Relaxed structures from a DFT study of these cases:
- an As dangling bond (backed by one Al, one Ga and one In) with added O near the interface of Al2O3 on As-terminated In0.5Ga0.5As(001)
- an As dangling bond (backed by one Al, one Ga and one In) near the interface of Al2O3 on As-terminated In0.5Ga0.5As(001)

They can include metastable forms and reference structures, such as a clean host or a free molecule. Learned potentials proposed many of the starting structures, and made any amorphous part.

A periodic cell (Al58As56Ga24H3In24O82, charge +1), relaxed in HSE06:
247
Lattice="11.849 0 0 0 11.7451 0 -0.5169 -0.4714 31.2563" pbc="T T T"
As 3.469 3.958 0.033
O 5.157 3.176 0.066
As 8.37 1.806 0.336
As 8.25 7.743 0.295
As 2.066 1.887 0.351
As 10.776 4.844 0.427
As 0.871 6.414 0.487
As 3.581 9.545 0.591
As 9.829 9.6 0.639
In 5.926 8.778 1.478
Ga 3.123 11.697 1.71
In 6.337 2.551 1.803
In 11.813 2.854 1.773
Ga 8.793 11.624 1.794
Ga 9.176 5.952 1.92
In 0.109 8.567 1.878
Ga 2.809 5.53 1.958
As 4.37 7.148 3.045
As 10.306 1.273 3.234
As 4.47 1.363 3.232
As 7.612 4.403 3.157
As 7.412 10.132 3.224
As 1.598 10.262 3.196
As 1.53 4.128 3.457
As 10.351 7.32 3.522
Ga 8.926 2.842 4.645
Ga 2.984 8.669 4.571
In 5.895 5.728 4.662
Ga 3.036 2.748 4.79
Ga 8.818 8.745 4.785
In -0.006 11.584 4.788
In 5.919 11.599 4.793
In 0.018 5.711 4.898
As 7.542 1.38 6.146
As 1.627 1.293 6.214
As 10.21 4.237 6.238
As 4.364 4.262 6.197
As 7.447 7.217 6.168
As 1.647 7.271 6.166
As 4.29 10.098 6.159
As 10.207 10.17 6.237
Ga 2.959 5.75 7.623
Ga 8.812 5.75 7.649
Ga 8.858 -0.085 7.662
In 0.002 2.771 7.668
In 5.932 2.782 7.68
In -0.022 8.669 7.665
In 5.879 8.671 7.68
Ga 2.947 11.558 7.68
As 4.31 1.309 9.125
As 10.224 1.339 9.125
As 1.564 4.305 9.085
As 7.462 4.303 9.142
As 4.283 7.187 9.117
As 10.188 7.21 9.109
As 1.552 10.136 9.147
As 7.473 10.186 9.102
Ga 2.915 2.816 10.548
In -0.057 -0.137 10.606
In 5.896 -0.138 10.637
Ga 8.851 2.823 10.561
In -0.098 5.703 10.574
In 5.825 5.729 10.628
Ga 2.899 8.622 10.586
Ga 8.822 8.714 10.582
As 1.502 1.408 12.013
As 7.477 1.414 12.048
As 1.47 7.178 12.029
As 7.415 7.243 12.028
As 4.303 10.062 12.02
As 4.234 4.244 12.091
As 10.191 4.223 12.076
As 10.191 10.168 12.075
Ga 2.895 -0.148 13.318
Ga 8.751 5.721 13.427
Ga 8.86 -0.015 13.51
Ga 2.762 5.674 13.51
In -0.09 8.65 13.538
In -0.073 2.794 13.628
In 5.886 2.833 13.585
In 5.852 8.639 13.626
As 4.212 1.259 14.815
As 1.51 10.266 14.826
As 10.057 7.151 14.896
As 7.493 10.28 14.91
As 4.091 7.127 14.951
As 7.383 4.435 15.065
As 10.205 1.358 15.164
As 1.454 4.266 15.166
Ga 8.865 8.795 16.331
Ga 2.91 8.865 16.286
In 5.694 -0.197 16.372
Ga 2.828 2.531 16.421
Ga 8.76 2.954 16.479
In -0.265 5.791 16.519
In -0.023 -0.225 16.61
In 5.57 5.713 16.596
As 0.81 7.99 17.503
As 6.634 7.977 17.494
H 8.468 0.354 17.745
As 7.356 1.386 17.745
As 2.165 0.591 17.803
As 4.595 3.509 17.786
As 10.718 9.485 17.933
As 4.741 9.609 17.861
As 9.986 4.525 18.242
H 1.154 7.718 18.953
Al 2.975 3.935 19.423
O 9.557 -0.273 19.731
O 1.372 4.636 19.735
O 6.853 5.873 19.812
Al -0.209 3.733 19.867
Al 6.892 7.826 19.89
O -0.065 1.945 19.957
Al 8.604 5.698 19.98
Al 1.514 1.048 20.08
Al 7.42 1.733 20.172
O 6.902 9.593 20.186
O 4.461 0.349 20.305
O 8.736 7.471 20.395
Al 10.349 1.019 20.494
O 9.084 2.31 20.537
Al 8.275 10.661 20.509
O 3.78 5.145 20.55
Al 5.567 10.803 20.559
O 2.694 2.496 20.671
O 6.062 2.779 20.71
Al 4.46 1.958 20.75
Al 5.44 5.722 20.848
O 7.063 0.155 20.905
Al 2.086 5.819 21.017
O 5.411 7.49 21.033
O 1.031 -0.111 21.278
O 2.584 7.515 21.327
O 11.093 3.862 21.587
O 8.696 4.945 21.613
O 0.344 6.37 21.556
Al 9.764 8.247 21.664
O 11.464 8.886 21.786
Al 4.1 8.309 21.918
O 9.053 9.872 21.888
Al 9.282 3.307 22.02
O 4.678 10.021 21.963
O 10.423 0.686 22.276
Al 1.025 7.871 22.264
O 6.187 5.112 22.392
Al 0.542 10.398 22.352
O 4.362 2.644 22.486
Al 6.127 3.313 22.457
O 1.944 4.769 22.49
Al 0.141 4.987 22.622
O 7.744 2.547 22.68
Al 2.642 3.175 22.657
Al 7.863 5.87 22.925
O 1.877 9.41 22.935
O 9.197 7.165 22.991
O 1.154 2.442 23.229
Al 9.64 10.851 23.234
Al 11.361 1.803 23.284
Al 4.706 10.968 23.529
O 4.054 7.694 23.623
O 5.807 0.729 23.731
O 10.073 2.977 23.671
O 11.307 10.629 23.837
O 1.17 7.348 23.973
O 8.396 0.047 24.058
O 3.444 0.478 24.092
Al 7.361 1.494 24.054
O 7.005 7.023 24.215
O 6.04 3.129 24.311
O 11.329 5.242 24.299
O 6.036 9.995 24.337
Al 4.545 1.909 24.406
O 8.236 4.836 24.407
Al 2.567 8.53 24.419
O 8.941 9.445 24.51
O 3.121 3.241 24.567
Al 8.7 7.724 24.613
Al 5.311 7.155 24.724
O 3.673 9.939 24.78
O -0.015 1.246 24.882
Al 9.897 4.263 24.881
Al 7.604 10.448 24.938
Al 1.443 2.312 25.118
Al 6.576 4.607 25.109
O 4.981 5.458 25.208
Al 0.627 6.289 25.24
Al -0.236 -0.368 25.42
Al 2.903 -0.38 25.646
Al 3.442 4.605 25.689
O 7.722 1.637 25.884
O 2.201 5.783 25.894
Al 5.219 9.801 25.941
O 9.442 7.059 25.995
O 1.212 10.595 26.045
O 0.77 3.538 26.141
O 2.337 1.212 26.223
O 4.84 1.948 26.239
O 2.347 8.278 26.181
O 5.247 8.042 26.265
O 9.718 3.441 26.434
O 10.268 0.121 26.513
Al 9.361 1.662 26.624
O 7.009 10.17 26.566
O 6.668 4.106 26.786
O 0.177 7.164 26.751
O 4.323 11.069 26.807
Al 6.407 2.334 26.861
Al 0.946 9.06 27.017
O 3.392 3.846 27.317
Al 3.362 2.029 27.414
Al 2.094 6.875 27.416
Al 10.259 7.768 27.36
O 11.03 9.414 27.396
Al 0.908 3.633 27.842
Al 5.069 7.603 27.997
Al 10.542 11.006 28.102
O 3.73 6.46 28.192
Al 7.625 9.99 28.207
Al 9.525 3.709 28.274
O 8.491 8.434 28.288
O 9.139 1.961 28.364
Al 6.59 4.895 28.368
O 1.759 2.201 28.476
O 1.503 5.314 28.537
O 6.493 6.646 28.465
O 1.692 8.384 28.536
O 6.675 2.115 28.597
O 11.203 4.084 28.634
Al 4.613 11.213 28.561
O 4.556 9.142 28.703
O 8.886 11.134 28.691
O 4.276 1.328 28.8
Al 3.433 4.81 28.846
O 8.312 4.919 28.791
O 10.28 6.721 28.837
O 0.029 -0.139 28.922
O 6.411 11.152 28.937
Al 8.366 6.835 29.118
O 2.807 11.055 29.073
Al 7.796 0.783 29.233
O 5.172 4.223 29.197
Al 1.515 0.604 29.296
Al -0.212 5.668 29.383
Al 2.902 9.308 29.456
Al 5.301 2.463 29.699
H 9.616 9.435 30.452

A periodic cell (Al58As56Ga24H3In24O82, net moment 1 μB), relaxed in HSE06:
247
Lattice="11.849 0 0 0 11.7451 0 -0.5169 -0.4714 31.2563" pbc="T T T"
O 5.133 3.292 0.022
As 1.859 1.52 0.344
As 8.245 7.666 0.299
As 8.354 1.802 0.381
As 10.719 4.717 0.389
As 0.779 6.329 0.44
As 3.623 9.385 0.6
As 9.795 9.549 0.664
In 5.955 8.682 1.518
In 6.214 2.517 1.742
In 11.798 2.738 1.725
Ga 2.969 11.498 1.666
Ga 2.844 5.549 1.84
Ga 8.777 11.587 1.806
Ga 9.141 5.843 1.895
In 0.051 8.453 1.867
As 4.367 1.252 3.142
As 7.552 4.312 3.143
As 4.36 7.106 3.091
As 1.547 10.108 3.227
As 7.404 10.086 3.24
As 10.282 1.224 3.254
As 1.552 4.091 3.339
As 10.303 7.212 3.518
Ga 8.878 2.773 4.634
Ga 2.965 8.584 4.602
Ga 3.002 2.689 4.709
In 5.87 5.651 4.666
In 5.855 11.562 4.741
In 0.025 5.606 4.833
Ga 8.8 8.674 4.777
In -0.033 11.509 4.772
As 7.49 1.312 6.133
As 1.602 1.243 6.179
As 4.321 4.179 6.178
As 10.188 4.18 6.209
As 1.609 7.176 6.167
As 7.421 7.155 6.166
As 4.263 10.056 6.158
As 10.184 10.101 6.237
In -0.027 2.71 7.634
Ga 2.93 5.673 7.611
Ga 8.8 5.695 7.628
Ga 8.821 11.598 7.64
In 5.897 2.724 7.664
In -0.043 8.598 7.652
In 5.853 8.621 7.662
Ga 2.92 11.518 7.66
As 4.28 1.26 9.126
As 10.193 1.286 9.105
As 1.53 4.237 9.08
As 7.439 4.25 9.123
As 4.253 7.132 9.101
As 10.164 7.155 9.109
As 1.527 10.084 9.131
As 7.444 10.131 9.099
Ga 2.888 2.765 10.543
Ga 8.828 2.776 10.542
In -0.117 5.65 10.565
In 5.806 5.684 10.606
Ga 2.877 8.575 10.569
Ga 8.799 8.665 10.572
In -0.082 11.561 10.582
In 5.872 11.561 10.627
As 1.473 1.359 12.007
As 7.454 1.373 12.041
As 1.45 7.133 12.022
As 7.39 7.198 12.022
As 4.278 10.02 12.015
As 4.213 4.206 12.08
As 10.166 4.177 12.07
As 10.168 10.13 12.065
Ga 2.873 -0.185 13.314
Ga 8.732 5.683 13.418
Ga 8.843 -0.05 13.501
Ga 2.747 5.636 13.504
In -0.109 8.616 13.521
In -0.093 2.754 13.621
In 5.868 2.802 13.572
In 5.832 8.603 13.617
As 4.193 1.232 14.809
As 1.486 10.232 14.822
As 4.074 7.093 14.95
As 10.036 7.123 14.885
As 7.474 10.249 14.903
As 7.364 4.404 15.062
As 10.186 1.326 15.166
As 1.435 4.23 15.162
Ga 2.896 8.839 16.276
Ga 8.846 8.765 16.326
In 5.679 -0.222 16.362
Ga 2.812 2.499 16.426
Ga 8.741 2.928 16.477
In 11.568 5.769 16.503
In 5.565 5.695 16.597
In -0.035 11.492 16.613
As 0.793 7.964 17.502
As 6.615 7.968 17.503
H 8.448 0.332 17.75
As 2.156 0.558 17.807
As 7.337 1.364 17.75
As 4.574 3.497 17.79
As 10.699 9.457 17.931
As 4.714 9.594 17.852
As 9.969 4.528 18.239
H 1.129 7.685 18.952
Al 2.97 3.972 19.426
O 9.566 -0.245 19.732
O 1.366 4.672 19.723
Al -0.202 3.745 19.849
O 6.846 5.917 19.824
O -0.045 1.958 19.945
Al 6.884 7.862 19.904
Al 8.601 5.736 19.978
Al 1.529 1.052 20.085
Al 7.426 1.754 20.176
O 6.903 9.63 20.19
O 4.481 0.378 20.299
O 8.736 7.509 20.402
Al 10.356 1.053 20.486
O 9.091 2.343 20.507
O 3.774 5.193 20.539
Al 8.286 10.69 20.517
Al 5.578 10.837 20.595
Al 4.471 1.995 20.72
O 2.7 2.522 20.657
O 6.073 2.817 20.684
O 7.076 0.183 20.929
Al 5.432 5.768 20.86
Al 2.077 5.871 21.011
O 5.404 7.533 21.063
O 1.076 -0.112 21.289
O 2.579 7.55 21.384
O 0.334 6.415 21.548
O 11.099 3.872 21.566
O 8.703 4.981 21.606
Al 9.782 8.28 21.671
O 11.475 8.91 21.855
O 9.076 9.91 21.891
Al 9.279 3.334 21.997
Al 4.093 8.335 21.984
O 4.675 10.054 21.985
O 10.445 0.75 22.264
Al 6.141 3.349 22.436
O 6.195 5.148 22.385
Al 1.021 7.865 22.372
Al 0.57 10.419 22.381
O 4.383 2.683 22.461
O 1.927 4.787 22.458
O 7.745 2.562 22.64
Al 2.669 3.218 22.65
Al 0.127 5.021 22.585
Al 7.871 5.921 22.92
O 9.222 7.198 22.989
O 1.843 9.404 23.04
O 1.191 2.455 23.236
Al 9.659 10.889 23.245
Al 11.364 1.872 23.289
Al 4.727 10.999 23.548
O 10.041 3.008 23.642
O 4.049 7.734 23.686
O 5.83 0.763 23.754
O 11.342 10.768 23.843
O 1.194 7.257 24.049
O 8.413 0.09 24.051
O 3.479 0.536 24.057
Al 7.382 1.538 24.05
O 7.029 7.095 24.19
O 6.079 3.159 24.287
O 11.347 5.202 24.255
O 6.055 10.03 24.346
Al 4.575 1.969 24.407
O 8.254 4.878 24.386
O 3.176 3.35 24.544
Al 2.514 8.55 24.538
O 8.963 9.494 24.51
Al 8.722 7.77 24.608
Al 5.341 7.196 24.746
O 3.676 9.986 24.814
Al 9.901 4.289 24.86
O -0.069 1.458 24.966
Al 7.62 10.499 24.951
Al 1.469 2.472 25.106
Al 6.632 4.614 25.113
O 5.084 5.49 25.24
Al 0.782 6.012 25.286
Al -0.191 -0.209 25.404
Al 2.943 -0.261 25.61
Al 3.545 4.659 25.746
O 7.756 1.665 25.888
O 2.466 5.982 25.89
O 9.446 7.063 25.979
Al 5.228 9.865 25.956
O 1.276 10.84 26.018
O 2.4 1.375 26.148
O 0.919 3.842 26.078
O 4.87 2.06 26.245
O 5.249 8.106 26.267
O 2.13 8.5 26.291
O 9.781 3.46 26.414
O 10.275 0.118 26.498
Al 9.4 1.692 26.626
O 7.012 10.265 26.579
O 6.766 4.112 26.772
O 0.231 6.74 26.814
O 4.349 11.18 26.794
Al 6.453 2.361 26.886
Al 10.555 7.585 27.192
O 11.079 9.299 27.259
Al 1.063 9.597 27.349
Al 3.377 2.101 27.428
O 3.349 3.912 27.385
Al 2.071 7.033 27.421
Al 1.039 3.748 27.84
Al 5.144 7.658 28.003
Al 10.516 10.857 27.99
O 3.748 6.605 28.225
Al 9.602 3.759 28.274
Al 6.673 4.917 28.344
Al 7.58 10.089 28.253
O 9.204 2.008 28.367
O 1.68 2.154 28.414
O 6.538 6.652 28.404
O 8.298 8.556 28.46
O 0.309 11.165 28.515
O 6.723 2.176 28.623
O 11.281 4.155 28.578
O 1.578 5.394 28.582
O 1.709 8.486 28.645
Al 4.652 11.296 28.553
O 4.659 9.222 28.69
O 8.937 11.186 28.687
O 4.292 1.399 28.792
O 8.39 4.971 28.757
O 10.296 6.811 28.794
Al 3.487 4.967 28.93
O 6.433 11.286 28.952
O 5.24 4.28 29.131
Al 8.386 6.919 29.074
O 2.883 11.052 29.068
Al 1.51 0.524 29.241
Al 7.856 0.861 29.262
Al -0.149 5.762 29.292
Al 3.032 9.306 29.523
Al 5.312 2.553 29.688
H 9.58 9.376 30.474
As 2.93 3.691 31.136

A periodic cell (Al58As56Ga24H3In24O82, charge -1), relaxed in HSE06:
247
Lattice="11.849 0 0 0 11.7451 0 -0.5169 -0.4714 31.2563" pbc="T T T"
O 5.142 3.352 0.016
As 0.994 0.62 0.263
As 8.26 7.675 0.307
As 8.339 1.819 0.393
As 10.748 4.688 0.401
As 0.788 6.322 0.455
As 3.619 9.302 0.594
As 9.819 9.566 0.675
In 5.964 8.698 1.521
In 0.089 2.656 1.609
Ga 2.792 11.405 1.597
In 6.161 2.515 1.719
Ga 2.925 5.625 1.816
Ga 8.829 11.621 1.822
Ga 9.147 5.812 1.882
In 0.054 8.446 1.868
As 4.268 1.214 3.036
As 7.536 4.285 3.136
As 4.392 7.141 3.147
As 10.311 1.286 3.249
As 7.422 10.105 3.228
As 1.596 4.092 3.259
As 1.544 10.034 3.294
As 10.29 7.193 3.511
Ga 8.865 2.752 4.627
Ga 2.992 2.672 4.656
In 5.876 5.629 4.668
Ga 2.964 8.554 4.657
In -0.058 11.506 4.744
In 5.797 11.565 4.66
In 0.03 5.558 4.766
Ga 8.792 8.664 4.764
As 7.446 1.289 6.103
As 1.595 1.234 6.156
As 4.307 4.152 6.163
As 10.184 4.174 6.192
As 1.587 7.119 6.168
As 7.421 7.145 6.168
As 4.266 10.064 6.163
As 10.175 10.091 6.228
In -0.034 2.698 7.607
In 5.886 2.71 7.647
Ga 2.921 5.639 7.603
Ga 8.807 5.689 7.615
In -0.051 8.578 7.628
Ga 2.912 11.521 7.645
Ga 8.794 11.585 7.61
In 5.852 8.615 7.65
As 4.27 1.255 9.126
As 10.175 1.276 9.08
As 1.52 4.212 9.08
As 7.434 4.239 9.107
As 4.244 7.121 9.085
As 10.161 7.149 9.109
As 1.518 10.072 9.112
As 7.438 10.121 9.099
Ga 2.879 2.752 10.542
Ga 8.821 2.766 10.524
In -0.12 5.639 10.553
In 5.801 5.676 10.585
Ga 2.87 8.567 10.551
Ga 8.795 8.657 10.566
In -0.095 11.552 10.554
In 5.864 11.553 10.616
As 1.459 1.344 12
As 7.449 1.367 12.033
As 1.445 7.125 12.014
As 7.382 7.188 12.015
As 4.268 10.012 12.006
As 4.208 4.201 12.073
As 10.158 4.167 12.061
As 10.163 10.127 12.058
Ga 2.865 -0.193 13.306
Ga 8.726 5.673 13.408
Ga 8.837 -0.053 13.493
Ga 2.743 5.63 13.495
In -0.113 8.611 13.508
In -0.101 2.746 13.611
In 5.864 2.797 13.562
In 5.825 8.598 13.604
As 4.188 1.228 14.801
As 1.479 10.224 14.816
As 4.067 7.091 14.942
As 10.03 7.118 14.874
As 7.467 10.245 14.897
As 7.36 4.399 15.059
As 10.178 1.323 15.166
As 1.428 4.223 15.154
Ga 2.893 8.837 16.269
Ga 8.839 8.759 16.316
In 5.674 -0.224 16.359
Ga 2.811 2.497 16.42
Ga 8.734 2.924 16.479
In 11.562 5.767 16.494
In 5.559 5.696 16.588
In -0.04 11.49 16.606
As 0.786 7.962 17.496
As 6.611 7.967 17.502
H 8.439 0.334 17.759
As 2.149 0.556 17.801
As 7.327 1.366 17.761
As 4.57 3.506 17.782
As 4.707 9.591 17.847
As 10.691 9.454 17.921
As 9.968 4.536 18.244
H 1.116 7.678 18.947
Al 2.977 3.974 19.431
O 9.579 -0.226 19.734
O 1.375 4.683 19.728
O 6.85 5.926 19.828
O -0.044 1.979 19.939
Al -0.198 3.766 19.856
Al 6.888 7.873 19.905
Al 8.604 5.744 19.984
Al 1.528 1.071 20.076
Al 7.427 1.767 20.189
O 6.911 9.645 20.183
O 4.499 0.384 20.306
O 8.74 7.52 20.401
Al 10.363 1.074 20.493
O 9.091 2.361 20.515
O 3.783 5.201 20.537
Al 8.3 10.702 20.511
O 2.706 2.519 20.631
Al 5.598 10.851 20.619
Al 4.465 1.998 20.741
O 6.068 2.819 20.697
O 7.094 0.192 20.942
Al 5.437 5.78 20.865
Al 2.09 5.877 21.015
O 5.412 7.546 21.067
O 1.065 -0.093 21.278
O 2.593 7.559 21.376
O 11.106 3.889 21.573
O 8.706 4.993 21.612
O 0.349 6.421 21.554
Al 9.785 8.289 21.674
O 11.482 8.918 21.838
O 9.082 9.92 21.886
Al 9.284 3.347 22.011
Al 4.101 8.35 21.992
O 4.694 10.067 22
O 10.445 0.779 22.269
Al 6.137 3.357 22.449
O 6.195 5.156 22.387
Al 1.035 7.886 22.353
Al 0.57 10.434 22.373
O 4.373 2.702 22.468
O 1.943 4.803 22.469
Al 0.141 5.028 22.598
O 7.749 2.577 22.651
Al 2.678 3.243 22.721
Al 7.87 5.926 22.93
O 9.216 7.211 22.991
O 1.864 9.43 23.011
Al 9.653 10.898 23.245
Al 11.367 1.887 23.305
O 1.191 2.478 23.264
Al 4.738 11.018 23.565
O 10.053 3.033 23.656
O 4.05 7.746 23.69
O 5.833 0.787 23.757
O 11.334 10.766 23.825
O 1.194 7.308 24.035
O 8.416 0.105 24.053
O 3.487 0.555 24.079
Al 7.387 1.555 24.065
O 7.021 7.095 24.196
O 6.077 3.175 24.295
O 11.368 5.218 24.27
Al 4.582 1.981 24.446
O 8.257 4.886 24.392
O 6.069 10.06 24.362
Al 2.517 8.589 24.536
O 8.961 9.503 24.506
O 3.179 3.35 24.576
Al 8.714 7.78 24.613
Al 5.33 7.196 24.761
O 3.695 10.002 24.814
Al 9.911 4.311 24.885
O -0.066 1.438 24.966
Al 7.634 10.518 24.971
Al 6.632 4.627 25.127
Al 1.46 2.45 25.154
O 5.072 5.492 25.264
Al 0.771 6.095 25.274
Al -0.196 -0.227 25.4
Al 2.951 -0.256 25.626
Al 3.529 4.656 25.792
O 7.757 1.674 25.898
O 2.437 5.969 25.884
O 1.291 10.804 25.932
O 9.445 7.06 25.972
Al 5.242 9.877 25.973
O 0.91 3.779 26.144
O 2.402 1.361 26.194
O 4.872 2.078 26.271
O 5.262 8.118 26.271
O 2.15 8.495 26.285
O 9.783 3.471 26.429
O 10.261 0.117 26.483
Al 9.406 1.701 26.637
O 7.028 10.271 26.594
O 6.786 4.12 26.776
O 0.218 6.782 26.798
O 4.351 11.177 26.816
Al 6.458 2.371 26.911
Al 10.536 7.598 27.202
O 11.07 9.306 27.234
Al 1.065 9.61 27.328
O 3.32 3.911 27.431
Al 2.061 7.034 27.436
Al 3.364 2.093 27.491
Al 1.072 3.739 27.898
Al 5.151 7.668 28.009
Al 10.539 10.865 27.983
O 3.759 6.611 28.199
Al 9.623 3.759 28.306
Al 6.696 4.934 28.343
Al 7.608 10.089 28.265
O 9.229 2.007 28.379
O 6.552 6.669 28.405
O 8.336 8.554 28.443
O 0.378 11.162 28.37
O 1.705 2.131 28.503
O 6.752 2.178 28.637
O 11.3 4.151 28.61
O 1.564 5.441 28.579
O 1.715 8.507 28.631
Al 4.667 11.299 28.584
O 4.666 9.228 28.7
O 8.962 11.189 28.693
O 4.335 1.4 28.813
O 8.407 4.98 28.764
O 10.307 6.814 28.802
Al 3.516 5.004 28.977
O 6.456 11.277 28.966
O 5.269 4.284 29.106
Al 8.404 6.928 29.098
O 2.914 11.07 29.139
Al 1.481 0.49 29.329
Al 7.878 0.86 29.282
Al -0.145 5.764 29.32
Al 3.033 9.309 29.538
Al 5.34 2.571 29.707
H 9.618 9.386 30.489
As 2.931 3.82 31.109

A periodic cell (Al58As56Ga24H4In24O81), relaxed in r2SCAN:
247
Lattice="11.849 0 0 0 11.7451 0 -0.5169 -0.4714 31.2563" pbc="T T T"
As 7.907 2.045 0.232
As 4.139 4.713 0.205
H 5.204 5.811 0.34
As 8.135 7.769 0.256
As 10.644 4.841 0.429
As 2.047 1.717 0.45
As 0.68 6.494 0.526
As 3.42 9.395 0.564
As 9.616 9.715 0.646
In 5.741 8.746 1.522
In 11.805 2.759 1.595
Ga 2.773 11.524 1.645
In 5.704 2.949 1.7
Ga 8.489 -0.005 1.758
Ga 2.62 5.687 1.928
Ga 9.018 5.952 1.887
In 11.714 8.614 1.91
As 4.222 1.296 3.149
As 10.093 1.365 3.097
As 7.395 4.433 3.11
As 4.183 7.206 3.167
As 7.241 10.155 3.215
As 1.42 10.192 3.275
As 1.413 4.126 3.356
As 10.158 7.299 3.536
Ga 8.727 2.864 4.571
In 5.759 -0.066 4.747
Ga 2.885 2.74 4.705
In 5.735 5.753 4.691
Ga 2.832 8.679 4.662
In 11.618 11.64 4.688
In 11.76 5.683 4.826
Ga 8.67 8.767 4.777
As 1.45 1.311 6.149
As 7.414 1.398 6.131
As 4.201 4.236 6.178
As 10.052 4.249 6.173
As 1.492 7.24 6.188
As 7.308 7.244 6.177
As 4.156 10.16 6.164
As 10.064 10.198 6.214
Ga 8.729 -0.067 7.643
In 11.703 2.793 7.615
Ga 2.828 5.731 7.613
Ga 8.694 5.764 7.615
In 11.69 8.685 7.641
Ga 2.787 11.595 7.641
In 5.797 2.796 7.658
In 5.74 8.71 7.671
As 4.173 1.318 9.105
As 10.107 1.35 9.105
As 1.438 4.292 9.074
As 7.356 4.309 9.119
As 4.159 7.187 9.096
As 10.065 7.217 9.095
As 1.436 10.145 9.125
As 7.363 10.2 9.099
Ga 2.805 2.819 10.533
Ga 8.749 2.834 10.537
In -0.16 -0.121 10.583
In 5.778 -0.119 10.616
In 5.727 5.745 10.603
In 11.647 5.716 10.553
Ga 2.791 8.629 10.559
Ga 8.714 8.72 10.567
As 1.419 1.401 12.008
As 7.39 1.419 12.03
As 1.384 7.178 12.015
As 7.331 7.241 12.023
As 4.204 10.06 12.002
As 4.145 4.246 12.071
As 10.101 4.221 12.061
As 10.099 10.171 12.057
Ga 2.817 -0.149 13.313
Ga 8.681 5.721 13.414
Ga 8.781 -0.01 13.488
Ga 2.69 5.678 13.49
In -0.168 8.66 13.521
In -0.144 2.8 13.614
In 5.815 2.847 13.57
In 5.772 8.652 13.61
As 4.161 1.249 14.8
As 1.447 10.26 14.824
As 4.024 7.122 14.938
As 9.992 7.144 14.884
As 7.435 10.284 14.899
As 7.34 4.428 15.062
As 10.146 1.347 15.15
As 1.41 4.257 15.151
Ga 8.805 8.789 16.317
Ga 2.867 8.865 16.278
In 5.646 -0.197 16.382
Ga 2.801 2.526 16.414
Ga 8.718 2.935 16.47
In 11.545 5.788 16.495
In -0.076 -0.228 16.622
In 5.532 5.721 16.578
As 0.773 7.98 17.506
As 6.604 7.974 17.498
H 8.444 0.334 17.745
As 2.131 0.591 17.792
As 7.338 1.373 17.773
As 4.584 3.513 17.754
As 10.659 9.468 17.933
As 4.689 9.6 17.87
As 10.002 4.505 18.244
H 1.101 7.694 18.958
Al 3.019 3.946 19.426
O 9.624 -0.242 19.738
O 1.419 4.661 19.743
O 6.897 5.883 19.805
Al -0.162 3.759 19.872
Al 6.942 7.842 19.886
O -0.002 1.974 19.978
Al 8.649 5.699 19.965
Al 1.576 1.074 20.082
Al 7.478 1.749 20.2
O 6.96 9.617 20.171
O 4.536 0.362 20.309
O 8.789 7.477 20.385
Al 10.417 1.043 20.511
O 9.148 2.326 20.548
O 3.836 5.156 20.547
Al 8.349 10.669 20.51
O 2.75 2.502 20.64
Al 5.647 10.83 20.605
O 6.105 2.793 20.72
Al 4.501 1.97 20.767
O 7.145 0.168 20.95
Al 5.492 5.739 20.854
Al 2.147 5.836 21.023
O 5.477 7.511 21.046
O 1.136 -0.091 21.289
O 2.657 7.526 21.341
O 11.149 3.896 21.596
O 8.747 4.954 21.599
O 0.404 6.393 21.575
Al 9.857 8.243 21.642
O -0.292 8.909 21.79
Al 4.167 8.328 21.942
O 9.136 9.863 21.874
Al 9.353 3.328 22.032
O 4.757 10.04 21.994
O 10.513 0.7 22.29
Al 1.107 7.886 22.292
O 6.244 5.13 22.396
Al 0.653 10.416 22.364
O 4.402 2.661 22.5
Al 6.176 3.329 22.469
O 2.009 4.789 22.503
Al 0.204 5.006 22.639
O 7.804 2.567 22.667
Al 2.704 3.209 22.749
Al 7.933 5.889 22.911
O 9.292 7.164 22.977
O 1.98 9.421 22.955
Al 9.74 10.834 23.223
Al 11.433 1.805 23.34
O 1.22 2.458 23.289
O 4.139 7.707 23.643
Al 4.784 10.98 23.567
O 5.875 0.752 23.723
O 10.14 2.986 23.692
O 11.408 10.643 23.837
O 8.469 0.02 24.002
Al 7.463 1.471 24.009
O 1.26 7.356 23.996
O 3.511 0.492 24.141
O 7.086 7.042 24.203
O 6.092 3.156 24.314
O 11.423 5.238 24.325
Al 4.614 1.923 24.435
O 8.315 4.848 24.384
O 6.137 10.018 24.359
Al 2.661 8.545 24.458
O 9.055 9.436 24.511
O 3.197 3.259 24.623
Al 8.796 7.716 24.606
Al 5.397 7.176 24.751
O 3.775 9.951 24.82
O 0.055 1.254 24.95
Al 9.968 4.288 24.906
Al 7.72 10.445 24.951
Al 6.659 4.635 25.094
Al 1.523 2.309 25.215
O 5.067 5.481 25.238
Al 0.731 6.284 25.266
Al -0.152 11.357 25.441
Al 2.996 -0.373 25.712
O 7.864 1.663 25.799
Al 3.552 4.605 25.773
O 2.294 5.768 25.933
O 9.52 7.016 25.981
Al 5.334 9.821 25.975
O 1.311 10.568 26.027
O 2.464 8.255 26.212
O 2.435 1.216 26.318
O 4.917 1.951 26.253
O 0.879 3.531 26.252
O 5.366 8.062 26.292
O 10.282 0.068 26.463
O 9.83 3.457 26.457
Al 9.482 1.671 26.606
O 7.134 10.195 26.584
O 6.794 4.103 26.748
O 0.25 7.177 26.741
Al 6.524 2.331 26.754
O 4.435 11.074 26.857
Al 1.032 9.033 27.019
Al 10.339 7.754 27.344
O 3.54 3.861 27.415
O 11.105 9.403 27.367
Al 3.48 2.028 27.529
Al 2.204 6.843 27.479
Al 1.052 3.653 27.958
Al 5.185 7.601 28.026
Al 10.633 10.998 28.066
O 3.874 6.432 28.212
Al 7.73 9.967 28.235
Al 9.676 3.683 28.316
Al 6.761 4.864 28.336
O 8.584 8.412 28.266
O 9.325 1.922 28.373
O 6.863 1.978 28.409
O 6.607 6.611 28.44
O 1.767 8.37 28.544
O 1.93 2.241 28.615
O 1.565 5.379 28.576
Al 4.721 11.187 28.628
O 0.178 -0.103 28.721
O 11.326 4.074 28.726
O 4.637 9.124 28.746
O 9.006 11.105 28.732
O 8.459 4.906 28.772
O 10.367 6.73 28.83
O 4.446 1.312 28.887
Al 3.718 4.803 28.968
O 6.525 11.084 28.992
Al 8.466 6.824 29.13
O 2.914 11.058 29.114
Al 7.947 0.767 29.2
O 5.456 4.074 29.213
Al 1.583 0.597 29.404
Al -0.113 5.707 29.399
Al 2.961 9.304 29.48
Al 5.659 2.313 29.703
H 9.539 9.46 30.477
